Computed values

With r2SCAN-L, we obtain for TiNi3 intermetallic (space group Pmmn, orthorhombic) a density of states within about 0.2 eV of the Fermi energy of 0.516 states/eV per atom.

With LDA, we obtain for RhCu2 (space group Cmcm) a density of states within about 0.2 eV of the Fermi energy of 1.030 states/eV per atom.